Computed values

With r2SCAN+rVV10, we obtain for a single O2 molecule on a free-standing h-BN monolayer containing a ten-atom hole of two fused rings, with one H on each of its 8 rim atoms (TS for traversing the defect, its two faces distinct once relaxed, one named upper by convention) (remark: the molecule can also react with the sheet; within the noise) a harmonic wavenumber of the guest with the sheet held still (3rd highest mode) of 91 cm-1, a harmonic wavenumber of the guest with the sheet held still (4th highest mode) of 48 cm-1, a harmonic wavenumber of the guest with the sheet held still (5th highest mode, negative if imaginary) of -46 cm-1 and an imaginary wavenumber along the path with the sheet held still of 91 cm-1.